Simulation summary

Within TM, TaNb2Au6Ga3 (Cmmm) (remark: doubtful: it includes the strain energy of another functional's geometry) is found to have a ΔE_mix vs. P4/mmm NbAu2Ga and P4/mmm TaAu2Ga of -0.968 meV per atom.